Calculated properties

Calculations on Mo-site Si in amorphous MoN (mean across local environments, one per site) with PBEsol on r²SCAN geometries (remark: not checked against measurements; a learned potential made the glass; some hops don't start from their lowest state; sites were chosen for an easy hop of the host's atom) yield a barrier to hop into a neighbouring Mo vacancy of 0.93 eV.